Simulation summary

* C replacing O in the Ru(0001) / a-SiO₂ / Ru(0001) stack with 1.1 O atoms per nm² in excess, 1.1 Å from the outermost electrode layer at interface 1, site with 1 Ru + 1 Si nearest neighbours, areal density 10.5×10¹³ cm⁻²: DFT-HSE06 (remark: one site in one model; the defect moves or rebonds away from this site; run without spin; not checked against measurements) defect formation energy with E_F fixed at the electrode's Fermi level and graphite and O₂ molecules as reservoirs 3.18 eV